Calculated properties

Mg substituting for Ni at the Σ3 (111)[1-10] symmetric tilt grain boundary in CsCl-type NiAl, 1.76 solute atoms per nm² by LAK + Landauer transport (remark: the same calculation in r2SCAN missed its lab check on pure metals' clean boundaries; may not be converged) → RA_doped − RA_clean 0.055 fΩ m², ASR (area-specific resistance) 0.773 fΩ m², mean probability of electron backscattering at the interface 45.4 %, Landauer G/A 0.5883 ×10¹⁵ S/m²
O added to a regular Ge-Ge bond near the nitridated GeO2/Ge(001) interface, 1.1 Å from interface 2 on the Ge side by r2SCAN meta-GGA (remark: one site in one model; a metastable level in HSE06; its rebonding leaves an atom further out short of a bond; the same calculation in HSE06 missed its lab check) → (+2/+1) charge transition level above the Ge VBM 0.10 eV
reaction of WOF2I2 with HI to form WOFI3 and HF in the gas phase by ωB97X-D3(BJ) → W–F interatomic distance for the bond that reacts in the first reactant 1.85 angstrom, Mayer's bond order for the reacting tungsten-fluorine bond in the first-listed reactant 1.02, Hirshfeld charge q_W in reactant 1 0.71 e, separation between the H and I atoms of the second reactant's reacting bond 1.61 angstrom, H-I Mayer BO (reacting bond, reactant 2) 0.99
amorphous hydrogenated silicon with 10 at.% hydrogen content (simulated as H12Si108), reaction Si-Si + HCl → Si-Cl + H-Si of one molecule with one Si-Si bond, Si bonded to 4 Si is attacked and Si bonded to 4 Si leaves, its back bonds at 89°, 111° and 134° to the one 2.33 Å bond chosen for a low TS by rev-vdW-DF2 on r²SCAN+rVV10 geometries (remark: not checked against measurements; a learned potential made the glass; some cells of the glass have a lower form) → insertion energy of the intact molecule from the gas phase to a site beside the bond in the empty glass -0.42 eV
amorphous 5:1:6 indium-gallium-zinc oxide, Zn atom (neighbours O at 1.86, 1.88 and 1.94 Å; nearest metal In at 2.97 Å; 4.1 Å from the defect) at an O vacancy holding one H (charge 0; as H on metal; the missing O was bonded to 1 In, 1 Ga and 1 Zn; nearest metals Ga at 2.0 Å, In at 2.1 Å, Zn at 2.5 Å, Zn at 3.3 Å and Zn at 3.7 Å) by HSE06 on r²SCAN geometries (remark: not checked against measurements; a learned potential made the glass; it may ionize in a larger cell; the isotropic part lacks core polarization; this form is never the stable one in HSE06) → A_iso(⁶⁷Zn) 16.8 MHz, ⁶⁷Zn HFC tensor principal value of least magnitude 11.1 MHz, principal ⁶⁷Zn hyperfine coupling constant of intermediate magnitude 12.7 MHz, principal ⁶⁷Zn HFCC (largest in magnitude) 26.5 MHz
gaseous MoO2(CH3O)(acac), acac: acetylacetonate by ωB97X-D3(BJ) → total dipole moment 6.78 D
Ir migration along the hcp Ru (10-11)[1-210] symmetric tilt GB by RPBE (remark: the same calculation in r2SCAN missed its lab check) → Arrhenius activation energy for diffusion along [1-210], including any point-defect formation term 3.59 eV, Arrhenius activation energy for diffusion along [10-1-2], including any point-defect formation term 4.28 eV, activation energy difference relative to bulk diffusion, along the easiest direction -1.43 eV, Qgb,min − Q_bulk + E_seg -1.44 eV
cubic La2O3 (Ia-3), Ar interstitial by HSE06 hybrid DFT → nearest-neighbour distance dNN of Ar (neighbour: O), charge 0 2.76 angstrom, nearest-neighbour distance dNN of Ar (neighbour: O), charge -1 2.74 angstrom
isolated slab with 8 metal-atom layers built from bulk P21/c Hf0.5Zr0.5O2 in the (-101) orientation, alternating Hf and Zr planes, 1 NH3 adsorbed per 35 Å² cell on each surface by HSE06 on r²SCAN+rVV10 geometries (remark: this method missed its lab check; sensitive to the arrangement of H; the k-mesh can miss a band edge) → E_vac − E_VBM(bulk) averaged over both surfaces 6.29 eV
the reaction AlH3(N(CH3)3)* → AlH3* + N(CH3)3* on Al-terminated RuAl(100) precovered with 22.3 Ru per nm², 1.07 nm² cell by optB88-vdW//rev-vdW-DF2 (remark: the same calculation in rev-vdW-DF2 missed its lab check on clean surfaces' barriers; the layer has a lower arrangement that the search missed; the program warned about an electronic state; the layer is metastable) → apparent activation barrier, referenced to the gas-phase reactant -3.83 eV, transition-state energy relative to that on the clean surface, both referenced to the gas phase -2.50 eV
amorphous Ga-Zn oxide (Ga:Zn = 5:1), Ga atom (bonded to 4 O; 3.96 Å from the defect) at an O vacancy holding one H (charge +1; as H on metal; the missing O was bonded to 3 Ga; nearest metals Ga at 1.8 Å, Ga at 2.3 Å, Ga at 3.1 Å, Zn at 3.1 Å and Ga at 3.5 Å) by r2SCAN meta-GGA (remark: such values missed their lab check; a learned potential made the glass; the sign means little, as η is near 1) → ⁷¹Ga C_Q 19.4 MHz, electric field gradient asymmetry parameter 0.99
TaN(001)/a-SiO2/TaN(001) (+4.0 O/nm²), Si atom (bonded to 3 O at 1.65 to 1.70 Å and 1 Si at 2.41 Å; 1.2 Å from the defect's centre; 5.1 Å into the amorphous SiO2 from the electrode's outer plane) at an O vacancy (3.9 Å into the amorphous SiO2 from the electrode's outer plane) in a stack by r2SCAN meta-GGA (remark: one small model of the interface) → Si Bader charge (ground state) 2.37 e, screening charge (electrons gained) on the core-hole atom in bands within roughly 1 eV of EF 0.10
gaseous BH2I, name: iodoborane by binary-encounter-Bethe (BEB) theory on G0W0 levels//ωB97X-D3(BJ) (remark: not checked against measurements) → 70 eV total electron ionisation (EI) cross-section 8.12 Å², 100 eV total electron ionisation (EI) cross-section 7.46 Å², 200 eV total electron ionisation (EI) cross-section 5.45 Å², 500 eV total electron ionisation (EI) cross-section 3.01 Å², 1000 eV total electron ionisation (EI) cross-section 1.78 Å²
oxygen at an interstitial site near the junction of orthorhombic-phase Hf0.5Zr0.5O2(100) and amorphous SiO2, a-SiO2, 1.2 Å from interface 1, bonding 1 O + 1 Si (charge +2) / 1 Hf + 1 Si (charge -2) by HISS (remark: one site in one model; a metastable level in HSE06; the same calculation in HSE06 missed its lab check) → CTL (0/-1) relative to the o-Hf0.5Zr0.5O2 VBM 3.27 eV
Ge(100)-(2×1) saturated with coadsorbed OH and H (one of each per dimer, OH in a same-side arrangement along the row), etch step (*Ge)2(*GeH)Ge(OH) + HF(g) + H2O(g) → (*Ge)2GeF(OH) + *GeH2 + H2O(g) (HF breaking the Ge-Ge dimer bond, with H2O as the proton's relay), the Ge whose 2.51 Å bond is severed, initially bonded to O (1.80 Å) and Ge (2.44, 2.45, 2.51 Å), simulation cell of 1.28 nm² by transition-state theory on rev-vdW-DF2//r²SCAN+rVV10 (remark: r2SCAN+rVV10 missed its lab check on barriers; a higher saddle may lie on the way) → base-10 logarithm of the first-order rate constant in s⁻¹ for reaction of the adsorbed reactant at 25 °C -18.5, base-10 logarithm of the first-order rate constant in s⁻¹ for reaction of the adsorbed reactant at 250 °C -4.6, base-10 logarithm of the first-order rate constant in s⁻¹ for reaction of the adsorbed reactant at 600 °C 2.8
reduction [GeF(OH)4]⁻ + 2 H⁺ + 2 e⁻ → [GeF(OH)2]⁻ + 2 H2O in aqueous solution by ωB97M-V/SMD//B3LYP-D4 with 12 explicit outer waters plus a DLPNO-CCSD(T) correction found without them (remark: the method's mean absolute error on like measurements is 0.08 V) → standard reduction potential vs. SHE -0.13 V